Calculated properties

Formula & Symmetry & Case & Theory & Computed smallest direct gap [eV] \\
\hline
C7H7NO2S4 & No. 14 & 3 GPa & r2SCAN+D3(BJ) & 1.402 \\